Simulation summary

With r2SCAN, we obtain for Ag2O7V2 in C2/m, no. 12 a field gradient Vzz (Ag) of 11.0 ×10²¹ V/m², a field gradient's asymmetry (Ag) of 0.30, a field gradient Vzz (V) of 4.11 ×10²¹ V/m², a field gradient's asymmetry (V) of 0.63, a quadrupole coupling size (V) of 5.16 MHz and a highest NQR line (V) of 1.06 MHz.